Calculated properties

compound & space group & method & a-axis length [Å] & length of lattice vector b [Å] & c lattice constant [Å] & crystal density [g/cm3] & mean NN distance [Å] & conventional unit cell angle β [°] \\
\hline
monoclinic In$_{3}$Se$_{2}$S & Cm, #8 & PBE+D3(BJ) & 20.68 & 3.987 & 8.552 & 5.227 & 2.600 & 105.6 \\